Calculated properties

compound, system, theory, remark, result
gaseous BBr3(OMe2), name: tribromo(dimethyl ether)boron, G0W0@ωB97X-D3(BJ)//ωB97X-D3(BJ), not checked against measurements, "binding energy of occupied level 14, counted from the highest, with levels of like energy grouped 23.3 eV; binding energy of occupied level 15, counted from the highest, with levels of like energy grouped 23.4 eV; binding energy of occupied level 16, counted from the highest, with levels of like energy grouped 23.5 eV; binding energy of occupied level 17, counted from the highest, with levels of like energy grouped 24.6 eV; binding energy of occupied level 18, counted from the highest, with levels of like energy grouped 24.9 eV; binding energy of occupied level 19, counted from the highest, with levels of like energy grouped 34.6 eV"
gaseous Te(OEt)2, name: diethoxotellurium, G0W0@ωB97X-D3(BJ)//ωB97X-D3(BJ), not checked against measurements, "binding energy of occupied level 14, counted from the highest, with levels of like energy grouped 21.0 eV; binding energy of occupied level 15, counted from the highest, with levels of like energy grouped 24.0 eV; binding energy of occupied level 16, counted from the highest, with levels of like energy grouped 30.6 eV"